Computed values

chalcopyrite MgSiAs<sub>2</sub>
functional: r2SCAN, quasi-harmonic to first order
r2SCAN-calculated average linear thermal expansivity at room temperature: 5.0 ×10⁻⁶ K⁻¹
r²SCAN mean coefficient of linear thermal expansion (CLTE) between 300 and 1000 K: 5.8 ×10⁻⁶ K⁻¹
average Grüneisen parameter at room temperature (r2SCAN): 0.61
r2SCAN thermal pressure coefficient at room temperature: 0.95 MPa/K
α<sub>a</sub> (300 K, r2SCAN): 8.9 ×10⁻⁶ K⁻¹
r2SCAN lattice thermal expansion coefficient (1/b)(db/dT) at room temperature: 8.9 ×10⁻⁶ K⁻¹

Cu<sub>3</sub>NiLa<sub>2</sub>Si<sub>4</sub> (P-4m2)
functional: DFT (r2SCAN)
red-green coordinate a* minus yellow-blue coordinate b*: 2.0

Ir<sub>2</sub>SrO<sub>4</sub> (P2<sub>1</sub>/m)
functional: DFT (r2SCAN)
mass density: 9.16 g/cm^3
formation energy with respect to competing phases: 153 meV atom⁻¹
atomisation energy per atom: 5.28 eV per atom

Ir2FeSn (P4/mmm)
functional: DFT (r2SCAN)
site magnetic moment (max.): 3.39 μB
saturation magnetization: 0.00 T
modulus of the electron spin polarization P(E<sub>F</sub>): 0.00 %
energy of the lowest non-ferromagnetic order relative to the ferromagnetic state: -69 meV per magnetic atom

ZnYLi<sub>4</sub>P<sub>3</sub> (R3m)
functional: r2SCAN+rVV10
formation energy from the elements: -1.0 eV per atom

MoIn<sub>2</sub>O<sub>6</sub> (P321)
functional: DFT (r2SCAN)
orientation-averaged dn/dp: -1.35 10⁻³ per GPa
largest stress-optical coefficient: 6.41 per TPa
maximum acousto-optic figure of merit M<sub>2</sub> for longitudinal waves: 1.92 10⁻¹⁵ s³/kg
maximum Brillouin figure of merit n⁷p²/(ρv): 45.9 10⁻⁹ m² s/kg

GaZn<sub>2</sub>CuTe<sub>4</sub> (I-42m)
functional: DFT (r2SCAN)
formation energy from the elements: -0.5 eV per atom

Ga<sub>2</sub>AgSi<sub>2</sub>As<sub>5</sub> (Cc)
functional: DFT (r2SCAN)
total magnetic moment per atom: 0.0 μB/atom

WTe<sub>2</sub> (Pnma)
functional: DFT (r2SCAN)
mass density: 8.72 g/cm^3
formation energy with respect to competing phases: -66 meV atom⁻¹
atomisation energy per atom: 4.29 eV per atom
density of states at the Fermi level: 0.11 per eV per atom
experimental value: WTe2 (Pmn21): density 9.4 g/cm³

GaCuLi<sub>2</sub>F<sub>6</sub> (Pnnm)
functional: hybrid DFT (HSE06)
calculated energy gap: 3.6 eV

Pt<sub>4</sub>SrP<sub>6</sub> (C2/c)
functional: hybrid DFT (HSE06)
calculated energy gap: 0.8 eV

ordered Ta<sub>0.5</sub>Nb<sub>0.5</sub>S<sub>2</sub> (R3m)
functional: optB86b-vdW
mass density: 5.76 g/cm^3
formation energy with respect to competing phases: 6 meV atom⁻¹
density of states at the Fermi level: 0.86 per eV per atom

Ca2YCu3O6 (C2/m)
functional: r2SCAN, from the optical spectrum
plasma frequency of the Drude term: 3.90 eV

WBe<sub>4</sub>O<sub>7</sub> (F-43m)
functional: DFT (r2SCAN)
modulus of rigidity: 119 GPa
elastic modulus (E): 300 GPa

AlN, temperature: 300, grain: 20
functional: Boltzmann equation in r2SCAN
direction-averaged lattice contribution to the thermal conductivity at room temperature from Boltzmann transport theory at the r2SCAN level: 336.61 W/mK
300 K lattice thermal conductivity (LTC) in the lowest-κ direction from r2SCAN Boltzmann transport calculations: 311.42 W/mK
κ<sub>L</sub>,max/κ<sub>L</sub>,min at room temperature (r2SCAN, BTE): 1.12
mean relative phonon linewidth at room temperature (BTE, r2SCAN): 0.19 %
ratio of coherence conductivity κ<sub>c</sub> to total lattice thermal conductivity κ<sub>L</sub> at room temperature (BTE with the r2SCAN functional): 0.03 %
r²SCAN κ<sub>l</sub>,avg at room temperature and grain size d = 20 nm: 36.5 W/mK
experimental value: thermal conductivity 285 W/(m K) (300 K)

MnMgSe<sub>2</sub> (P-4m2)
functional: DFT (r2SCAN)
modulus of rigidity: 16 GPa
elastic modulus (E): 45 GPa